DFT results

## Si–O bond cleavage in SiF3-OGa(OH)2(H2O) (gallium silicate cluster model) by H3PO4 in aqueous solution, 3 added explicit waters, c(etchant) = 1 mol/L, along the associative path
r2SCAN-D4/SMD//B3LYP-D4 results
remark: this method missed its lab check; the change with temperature is unreliable; the metal has fewer neighbors than in many solids, so may react far more easily than its film; the metal may hold too few waters; forms with a further bridge, which can be much lower, were left out
log10 of the per-bond transition state theory rate in s⁻¹ at 80 °C in 1 M etchant: 6.1
log10 of the per-bond transition state theory rate in s⁻¹ at 160 °C in 1 M etchant: 7.1

## bare (001) surface of C54-TiSi2, surface Ti atom (bonded to 8 Si, and to Cl of the adsorbate; level with the adsorbate-free surface's top heavy atom; one of 3 alike) beside reacted SiMeCl3 (split into CH3Cl2Si (on Si and Ti) and Cl (on Ti)), adsorbed at an areal density of 0.64/nm²
r2SCAN ΔSCF on r2SCAN+rVV10 geometries results
remark: its lab check passed, but had no case like this; the thin slab distorts; the surface is metastable, as it has a lower form; other products may be lower
EB(Ti 2p3/2) − EB(substrate Ti 2p3/2): 0.59 eV
initial-state term of ΔEB(Ti 2p3/2) relative to the substrate line: 0.94 eV
relaxation contribution to the Ti 2p3/2 chemical shift with respect to the substrate peak: -0.35 eV

## initially bare GaAs(110), after adsorbing 13.3 H per nm², reaction H(g) → H(surface), 1.35 nm² cell
r2SCAN+rVV10 results
remark: this method missed its lab check on metals; a rebuilt layer, which a real surface needn't reach
ΔEr averaged over coverage from 0 to this value: -2.33 eV

## θ-aluminium oxide, substitutional gallium impurity at the aluminum site neighboring a substitutional nitrogen impurity at the oxygen site, global-minimum configuration found for each charge state
DD-r2SCAN results
remark: not checked against measurements
Ω_rel at q = 0: 4.7 Å3

## uncovered (110) face of molybdenum, band of the Mo-C stretch of C bonded to three Mo, O and W (the lower in wavenumber of 2 such; one mode per cell) at the reacting site after the step W(CO)6 → W(CO)5* + CO*, 1.1 nm² surface cell
rev-vdW-DF2 results
remark: such values missed their lab check in r2SCAN+rVV10; the product may have lower forms
harm. freq.: 335 cm^-1

## near-interfacial nitrogen vacancy in the Al2O3/Al0.25Ga0.75N(0001) system, in Al0.25Ga0.75N, 3.5 Å from interface 2 (Al0.25Ga0.75N (000-1), N face, against Al2O3), 4 Ga neighbours
r²SCAN results
remark: one site in one model; shallow levels aren't counted
lowest-energy charge state with the Fermi level at the Al0.25Ga0.75N valence band edge: 3 e
most stable defect charge when the Fermi energy is at the bottom of the Al0.25Ga0.75N conduction band: -1 e

## hydroxylated β-Ga2O3(010) (5.8 terminal OH/nm², 5.8 bridging OH/nm²), surface Ga atom (bonded to 5 O, and to N of the adsorbate; 1.6 Å below the adsorbate-free surface's top heavy atom) beside the adsorbed product of the step O-H* + ZrCp(NMe2)3 → O-Zr(C5H5)(NMe2)2* + HNMe2, adsorbed at an areal density of 0.73/nm²
PBEsol ΔSCF on r2SCAN+rVV10 geometries results
remark: its lab check passed, but had no case like this; the product may have lower forms
EB(Ga 2p3/2) − EB(substrate Ga 2p3/2): -0.27 eV

## amorphous indium gallium zinc oxide with an atomic ratio of In:Ga:Zn = 1:3:2, O atom (neighbours Ga at 1.78 Å (which has 4 O), In at 2.04 Å (5 O), In at 2.13 Å (5 O)), melt-quench model no. 8, without defects, 1 eV smearing, energy calibration from the experimental ZnO peak position
r2SCAN with a full core hole results
remark: such values missed their lab check; a learned potential made the glass
X-ray absorption onset E_onset at the O K edge (0.25 Mb criterion): 531.97 eV
spectral centroid Ec of the oxygen K-edge absorption in the range 528 to 548 eV: 538.81 eV
O K-edge NEXAFS peak position (1st of 3): 533.7 eV
energy position of oxygen K-edge XANES peak 2 of 3: 535.8 eV
E_peak (O K-edge absorption, peak 3 of 3): 538.1 eV

## CF2 adsorbed on Ge(110), with one H on each top Ge atom, coverage 0.74 per nm², intact
HSE06-D3//r2SCAN+rVV10 results
remark: not checked against measurements; at best metastable, as a reacted form is lower in r2SCAN+rVV10
adsorption energy, defined as E(adsorbate/surface) − E(surface) − E(free adsorbate): -0.13 eV

## amorphous indium gallium zinc oxide with an atomic ratio of In:Ga:Zn = 1:4:1, O atom (bonded to 1 In, 1 Ga and 1 Zn at 1.82 to 2.14 Å), sample 8, generated by quenching, no defect introduced
r²SCAN results
remark: such values missed their lab check; a learned potential made the glass
¹⁷O NMR quadrupolar coupling parameter C_Q: 5.41 MHz
asymmetry parameter of the nuclear quadrupole interaction: 0.41

## the gas-phase oxidative addition Ru(cod)(CO)2 + SiH2Cl2 → RuH(SiHCl2)(cod)(CO)2, cod: 1,5-cyclooctadiene
transition-state theory with Eckart tunneling on PW6B95-D3(BJ)//ωB97X-D3(BJ) results
remark: the same calculation in ωB97M-V missed its lab check on rates; overstated, as the saddle lies below the reactants; may be far slower at low pressure
common logarithm of the high-pressure limiting rate coefficient in cm³ molecule⁻¹ s⁻¹ at 100 °C: -12.2
common logarithm of the high-pressure limiting rate coefficient in cm³ molecule⁻¹ s⁻¹ at 200 °C: -12.9
common logarithm of the high-pressure limiting rate coefficient in cm³ molecule⁻¹ s⁻¹ at 300 °C: -13.3
common logarithm of the high-pressure limiting rate coefficient in cm³ molecule⁻¹ s⁻¹ at 400 °C: -13.6

## germanium dangling bond back-bonded to three germanium atoms near the interface of SiO2 with Ge(001), 0.7 Å into the Ge from interface 1, total charge 0, reaction: Ge• + NH3 → Ge-NH2 + H
r2SCAN+rVV10 results
remark: one path at one site in one model; the released atom ends up bonded, not free; the bonds that change differ from those named; the end differs between HSE06 and r2SCAN; not checked against measurements
final-state energy relative to the isolated neutral dangling bond and gas-phase NH3: 0.46 eV

## amorphous Ga-Zn oxide (Ga:Zn = 1:5), O atom (bonded to 1 Ga and 3 Zn; 3.50 Å from the defect) at interstitial H (charge -1; as a hydroxyl; nearest metals Zn at 2.5 Å, Zn at 2.5 Å, Zn at 2.8 Å, Zn at 2.9 Å and Ga at 3.0 Å)
r²SCAN results
remark: not checked against measurements; a learned potential made the glass; metals trap two of the electrons, and in HSE06 such forms are almost never as stable as charge +1; includes a lasting rearrangement of the glass; without the cell's charged background, about 0.2 eV higher per unit of positive charge; with the core hole its sign may differ
initial-state O 1s binding energy relative to the average for oxygen in the defect-free film: 0.24 eV
change in the atom's initial-state O 1s binding energy on introducing the defect: 0.10 eV

## uncovered (111) face of silver, band of the rock of CH3 bonded to N (the highest in wavenumber of 3 such; one mode per cell) at the reacting site after the step SiMe3(NMe2) → SiMe3* + NMe2*, 1.2 nm² surface cell
GGA-PBEsol results
remark: not checked against measurements; the product may have lower forms
IIR per cell (E ⊥ surface): 0.9 km/mol

## MgCl2 (10-14) surface, ligand transfer Cl* + Hacnac → acnac* + HCl (acnac = 4-iminopent-2-en-2-olate), which hands acnac to a top Mg atom (originally bonded to 5 Cl), 1.56 nm² supercell
transition-state theory on rev-vdW-DF2//r2SCAN+rVV10 results
remark: r2SCAN+rVV10 missed its lab check on barriers; the products lie above the transition state
log10 of the rate coefficient in s⁻¹ for crossing the activation barrier from the adsorbed state, 150 °C: -5.2
log10 of the rate coefficient in s⁻¹ for crossing the activation barrier from the adsorbed state, 250 °C: -1.6
log10 of the rate coefficient in s⁻¹ for crossing the activation barrier from the adsorbed state, 350 °C: 0.9

## amorphous In-Ga-Zn oxide (In:Ga:Zn = 3:2:1), O atom (bonded to 3 In and 1 Ga; 2.96 Å from the defect) at interstitial H (charge -1; as a hydroxyl; nearest metals Ga at 2.6 Å, In at 2.7 Å, In at 2.8 Å, In at 3.0 Å and In at 3.4 Å)
LAK on r2SCAN geometries results
remark: such values missed their lab check; a learned potential made the glass; it may ionize in a larger cell; metals trap two of the electrons, and in HSE06 such forms are almost never as stable as charge +1
¹⁷O NMR quadrupolar coupling parameter C_Q: -2.16 MHz

## ZB AlN containing 12.5% beryllium and 12.5% zirconium (cation basis), relaxed lattice parameters and positions (zero stress), one Al36Be6Zr6N48 SQS, no configurational averaging
r2SCAN+rVV10 results
average Bader charge of Al: 2.49 e
average Bader charge of Zr: 2.26 e
average Bader charge of Be: 1.73 e
average Bader charge of N: -2.36 e

## amorphous InGaZnO4 with 6.9 OH per nm², band of the Al-O stretch of O bonded to Al, Ga and In (mixed with the In-O stretch of O bonded to Al, Ga and In; one mode per cell) at the reacting site before the step O-AlMe(OiPr)* + H2O → O-Al(OH)(OiPr)* + CH4 (earlier: AlMe2(OiPr) monomer binds at O-H and loses Me as CH4), 1.2 nm² cell
GGA-PBEsol results
remark: such values missed their lab check in r2SCAN+rVV10; one small patch, and a learned potential made the glass
harm. freq.: 716 cm^-1

## the reaction Zr(cyclo[CCHCHCHCH])(Cp)* → Zr(Cp)* + cyclo[CCHCHCHCH]* on Al-terminated D023-ZrAl3(110)
harmonic transition-state theory on rev-vdW-DF2 results
remark: this method missed its lab check on barriers; an adsorbate's ring lies on the surface, and has nearly left its metal
log10 of the forward rate coefficient in s⁻¹ at 200 °C: 3.1
log10 of the forward rate coefficient in s⁻¹ at 300 °C: 4.9
log10 of the forward rate coefficient in s⁻¹ at 400 °C: 6.2

## cyclo[C(CH3)(SiH2)CHCHCHCH]/HfSi(210) (Si termination, b < c < a)
rev-vdW-DF2 results
net Bader charge of the adsorbate: -1.44 e
ΔWF on adsorption, 1.07 nm² per adsorbate: -0.29 eV
wavenumber of the stiffest harmonic adsorbate mode: 3093 cm^-1

## indium zinc oxide (amorphous, 5 In per 1 Zn), O atom (bonded to 4 In; 3.03 Å from the defect) at an O vacancy holding one H (charge +1; as H on metal; the missing O was bonded to 3 In; nearest metals In at 2.0 Å, In at 2.3 Å, In at 2.3 Å, Zn at 3.0 Å and In at 3.4 Å)
r²SCAN results
remark: such values missed their lab check; a learned potential made the glass
¹⁷O NMR quadrupolar coupling parameter C_Q: -2.11 MHz
asymmetry parameter of the nuclear quadrupole interaction: 0.46

## indium gallium oxide (amorphous, 1 In per 1 Ga), O atom (bonded to 2 In and 1 Ga; 3.13 Å from the defect) at an O vacancy holding one H (charge -1; as H on metal; the missing O was bonded to 2 In and 2 Ga; nearest metals Ga at 2.3 Å, In at 2.3 Å, Ga at 2.5 Å, In at 2.7 Å and Ga at 2.8 Å)
r²SCAN results
remark: such values missed their lab check; a learned potential made the glass; it may ionize in a larger cell; metals trap two of the electrons, and in HSE06 such forms are almost never as stable as charge +1
¹⁷O NMR quadrupolar coupling parameter C_Q: 6.16 MHz
asymmetry parameter of the nuclear quadrupole interaction: 0.22

## ZB GaN containing 12.5% beryllium and 12.5% hafnium (cation basis), relaxed lattice parameters and positions (zero stress), one Ga36Be6Hf6N48 SQS, no configurational averaging
DFT-LDA results
remark: not checked against measurements
a lattice parameter: 4.450 Å

## reaction N2H4* → 2 NH2* on Rh(211) precovered with 1.7 hfac per nm², 1.78 nm² cell, hfac: hexafluoroacetylacetonate
RPBE//rev-vdW-DF2 results
remark: the layer has a lower arrangement that the search missed; the search may have missed a lower arrangement of the layer; any barrier to entering the layer is left out
transition-state level on the energy profile, with the gas-phase reactant as zero: -0.97 eV